| formula | case | method | remark | shortest bond length Al-Al [Å] | longest bond length Al-Al [Å] | bond length Al-F (to the adsorbate) [Å] |
|---|---|---|---|---|---|---|
| clean Al(111) surface | surface Al atom (bonded to 6 Al, and to F of the adsorbate; 0.3 Å above the adsorbate-free surface's top heavy atom; one of 2 alike) beside the adsorbed product of the step WF6 → WF5* + F*, coverage 0.91 per nm² | r2SCAN+rVV10 | the product may have lower forms | 2.82 | 2.92 | 1.86 |